Calculations on an N vacancy in a stack of monoclinic HfO2(010) between TiN(001) electrodes with 7.5 more O per nm² (electrode side of interface 1, 4.4 Å from the interface, 6 Ti neighbours, 9.4×10¹³ /cm²) with r²SCAN (remark: one site in one model) yield a shortest Ti-Ti distance across the vacancy of 3.01 Å.